Computed values

According to HSE06 hybrid DFT, a (11-20) thin film of intermetallic RuCo2PtAl4 (parent-cubic {110} orientation, with a thickness of about 8 Å) (remark: doubtful) has a near-Fermi-level density of states (DOS, window half-width ≈ 0.2 eV) of 0.300 states/eV per atom.
According to GGA-PBEsol, the intermetallic WZnAl2(100) surface (I-4m2, tetragonal) (film 7.4 angstroms in thickness) has a near-Fermi-level density of states (DOS, window half-width ≈ 0.2 eV) of 0.492 states/eV per atom.
According to SOGGA, a (110)-oriented surface of nickel selenide (NiSe2) (I41/amd, tetragonal) (film 9.7 angstroms in thickness) has a near-Fermi-level density of states (DOS, window half-width ≈ 0.2 eV) of 0.553 states/eV per atom.
At the HSE06 hybrid DFT level, the Zr6B2CS3(100) surface (C2/m, monoclinic) (film 15.0 angstroms in thickness) shows a near-Fermi-level density of states (DOS, window half-width ≈ 0.2 eV) of 0.226 states/eV per atom.
According to GGA-PBEsol, a (110)-oriented surface of niobium ruthenium silicide (NbRu5Si4) (P4/mmm, tetragonal) (film 6.2 angstroms in thickness) (remark: doubtful) has a near-Fermi-level density of states (DOS, window half-width ≈ 0.2 eV) of 0.492 states/eV per atom.
At the HSE06 hybrid DFT level, the (110) surface of Ag3Cu7 (Pmmm) (8.1 Å film) (remark: doubtful) shows a near-Fermi-level density of states (DOS, window half-width ≈ 0.2 eV) of 0.242 states/eV per atom.
According to HSE06 hybrid DFT, the intermetallic Ru3NiAl6(010) surface (Amm2, orthorhombic) (film 6.5 angstroms in thickness) has a near-Fermi-level density of states (DOS, window half-width ≈ 0.2 eV) of 0.465 states/eV per atom.
According to WC, the intermetallic SrZnSn2(010) surface (P21/m, monoclinic) (film 6.8 angstroms in thickness) has a near-Fermi-level density of states (DOS, window half-width ≈ 0.2 eV) of 0.586 states/eV per atom.
At the DFT-LDA level, the (100) surface of SrIr2Si2 (I4/mmm) (4.1 Å film) shows a near-Fermi-level density of states (DOS, window half-width ≈ 0.2 eV) of 0.625 states/eV per atom.
At the GGA-PBEsol level, Mo2RuNi (I4/mmm) shows a near-Fermi-level density of states (DOS, window half-width ≈ 0.2 eV) of 0.539 states/eV per atom, an average Fermi velocity of 6.184 10⁵ m/s, an arithmetic mean of the Voigt and Reuss shear moduli of 133.2 GPa, a Young's modulus (Voigt–Reuss–Hill average) of 345.8 GPa, an elastic stiffness coefficient c11 of 381.4 GPa and an elastic stiffness coefficient c12 of 261.6 GPa.
According to GGA-PBEsol, Hf4RhIn (P4/mmm) has a near-Fermi-level density of states (DOS, window half-width ≈ 0.2 eV) of 0.704 states/eV per atom.
At the MGGAC level, the (11-20) surface of MoCo3Si5 (P3m1) (5.7 Å film) shows a near-Fermi-level density of states (DOS, window half-width ≈ 0.2 eV) of 0.489 states/eV per atom.
At the TM level, a (010) thin film of hafnium titanium iridium oxide (Hf2TiIrO8) (approximately 10 Å in thickness, {110}-oriented in the parent tetragonal frame, sulfur in place of the outermost oxygen) shows a near-Fermi-level density of states (DOS, window half-width ≈ 0.2 eV) of 0.265 states/eV per atom, a spin polarisation in the vicinity of the Fermi level of -85.58 % and a largest local spin magnetic moment μ_spin of 0.535 μ_B.
At the vdW-DF-cx level, the (110) surface of RuPt (P4/mmm) (7.6 Å film) shows a near-Fermi-level density of states (DOS, window half-width ≈ 0.2 eV) of 1.573 states/eV per atom.
According to PBEsol+SOC, the intermetallic ScFeIrRh(110) surface (F-43m, cubic) (film 4.4 angstroms in thickness) has a near-Fermi-level density of states (DOS, window half-width ≈ 0.2 eV) of 1.031 states/eV per atom, a largest local spin magnetic moment μ_spin of 2.781 μ_B and a highest atom-resolved orbital moment m_L in absolute value of 0.076 μ_B.
At the HSE06 hybrid DFT level, the intermetallic Pt4NiAg(110) surface (P4/mmm, tetragonal) (film 7.8 angstroms in thickness) shows a near-Fermi-level density of states (DOS, window half-width ≈ 0.2 eV) of 0.377 states/eV per atom, a spin polarisation in the vicinity of the Fermi level of -8.80 % and a largest local spin magnetic moment μ_spin of 1.430 μ_B.
At the GGA-PBEsol level, the (110) surface of TiIrO4 (I41md) (4.6 Å film) shows a near-Fermi-level density of states (DOS, window half-width ≈ 0.2 eV) of 0.801 states/eV per atom.
At the r2SCAN+rVV10 level, intermetallic CoZnSn (Ama2, orthorhombic) shows a near-Fermi-level density of states (DOS, window half-width ≈ 0.2 eV) of 0.518 states/eV per atom.
According to r2SCAN meta-GGA, the (110) surface of CaMgYZn (F-43m) (7.8 Å film) has a near-Fermi-level density of states (DOS, window half-width ≈ 0.2 eV) of 1.036 states/eV per atom.
At the r2SCAN+SOC level, barium magnesium platinum germanide (BaMgPtGe2) (I-4m2, tetragonal) shows a near-Fermi-level density of states (DOS, window half-width ≈ 0.2 eV) of 0.389 states/eV per atom.
At the GGA-PBEsol level, Al2B2N3As (Cm) shows a near-Fermi-level density of states (DOS, window half-width ≈ 0.2 eV) of 0.132 states/eV per atom.
According to TM, the intermetallic YAu(100) surface (Cmcm, orthorhombic) (film 11.1 angstroms in thickness) has a near-Fermi-level density of states (DOS, window half-width ≈ 0.2 eV) of 0.827 states/eV per atom.
According to SOGGA, a (100)-oriented surface of iridium copper oxide (Ir2CuO6) (P42/mnm, tetragonal) (film 4.5 angstroms in thickness) has a near-Fermi-level density of states (DOS, window half-width ≈ 0.2 eV) of 0.723 states/eV per atom.
According to BEEF-vdW, intermetallic CaPd2Zn2 (I4/mmm, tetragonal) has a near-Fermi-level density of states (DOS, window half-width ≈ 0.2 eV) of 0.345 states/eV per atom.